First-principles data

At the PBEsol level, K1 Na1 O4 Sb2 in C2 (remark: doubtful) shows a hole conductivity effective mass (directional harmonic mean) of 1.348 m_e.

At the PBEsol level, the calcium barium titanium oxide CaBaTi2O6 in Amm2 (remark: doubtful) shows a hole conductivity effective mass (directional harmonic mean) of 1.289 m_e.

At the r²SCAN+D3(BJ) level, the cadmium aluminum indium oxide CdAlInO4 in Imma (remark: doubtful) shows a hole conductivity effective mass (directional harmonic mean) of 1.449 m_e.

At the mBJ level, SrZrRhAl in F-43m shows a hole conductivity effective mass (directional harmonic mean) of 0.264 m_e.

According to vdW-DF-cx, Ba2 Br5 Sb1 Sr2 in Immm has a hole conductivity effective mass (directional harmonic mean) of 0.559 m_e.

At the SCAN level, RbIrTe2 in P63/mmc shows a hole conductivity effective mass (directional harmonic mean) of 1.315 m_e.

According to SG4, At2 Cs2 O1 Rb2 in I4/mmm (remark: doubtful) has a hole conductivity effective mass (directional harmonic mean) of 1.491 m_e.

At the r2SCAN level, Cd7ZnTe8 in P3m1 shows a hole conductivity effective mass (directional harmonic mean) of 0.258 m_e.

At the r²SCAN+rVV10 level, the lithium magnesium lead selenide Li2MgPbSe4 in I-4 shows a hole conductivity effective mass (directional harmonic mean) of 0.569 m_e.

At the r2SCAN level, BeZn4SeTe4 in Imm2 shows a hole conductivity effective mass (directional harmonic mean) of 0.390 m_e.

At the PBEsol level, C1 Ca1 Cs1 F1 O3 in P-6m2 (remark: doubtful) shows a hole conductivity effective mass (directional harmonic mean) of 1.604 m_e.

According to HISS, As1 Ba2 Bi1 O1 Sr2 in Imm2 has a hole conductivity effective mass (directional harmonic mean) of 0.326 m_e, a polycrystalline shear modulus in the Voigt-Reuss-Hill approximation of 24.01 GPa, a Young's modulus (Voigt–Reuss–Hill average) of 59.81 GPa, a highest phonon frequency at q = 0 for the cell used in the calculation of 320.5 cm-1, an excess enthalpy over a mechanical mixture of I4mm Sr4AsBiO and I4mm Ba4AsBiO of 11.65 meV atom⁻¹ and a Hill-averaged Poisson ratio of 0.245.

According to r2SCAN, the lutetium tungsten oxide Lu2WO6 in I-42m (remark: doubtful) has a hole conductivity effective mass (directional harmonic mean) of 2.051 m_e.

At the LDA level, the bismuth gallium oxide BiGaO3 in Cm shows a hole conductivity effective mass (directional harmonic mean) of 0.817 m_e.

According to r2SCAN, CdTlGaSe2Te2 in C2 has a hole conductivity effective mass (directional harmonic mean) of 0.236 m_e.

According to PBEsol+D3(BJ), the calcium aluminum sulfide CaAl2S4 in P-42m (remark: doubtful) has a hole conductivity effective mass (directional harmonic mean) of 1.072 m_e.